Within ωB97M-V/SMD//B3LYP-D4, the first transition state in the aqueous cleavage of the Ge-O bond of Ge(OH)-OGeOH (a cluster model of GeO) by acid hydrolysis with H3O⁺ (3 further explicit waters, etchant at 1 mol/L, associative path; at this point: Ge-O forms) is found to have a Wiberg bond order between the central Ge and the leaving O of 0.84, a central Ge atomic charge (IAO) of 0.96 e, an IAO partial charge of the leaving oxygen atom of -0.88 e and a WBI(Ge–O, forming) of 0.04.
the fourth transition state in the aqueous cleavage of the Ge-O bond of Ge(OH)F2-OSiH3 (a cluster model of SiGe's oxide) by water (3 further explicit waters, in pure water, associative path; at this point: H transfer) was studied in ωB97M-V/SMD//B3LYP-D4, where its Wiberg bond order between the central Ge and the leaving O equals 0.47, its central Ge atomic charge (IAO) equals 1.77 e and its IAO partial charge of the leaving oxygen atom equals -0.89 e.
Within ωB97M-V/SMD//B3LYP-D4, the first transition state in the aqueous cleavage of the Ge-O bond of GeH2(GeH3)-OH (a cluster model of germanium) by OH⁻ (3 further explicit waters, etchant at 1 mol/L, associative path; at this point: Ge-O forms and H transfer) is found to have a Wiberg bond order between the central Ge and the leaving O of 0.58, a central Ge atomic charge (IAO) of 0.67 e, an IAO partial charge of the leaving oxygen atom of -0.90 e and a WBI(Ge–O, forming) of 0.21.